Calculated properties

* Zr6ON2 (space group Pnnm), (001) surface, ending in Zr2N over Zr2N: r2SCAN E_vac − EF 3.10 eV
* InAu2Pr(110) surface (space group Fm-3m), terminated by InAu2Pr over InAu2Pr: r2SCAN E_vac − EF 3.50 eV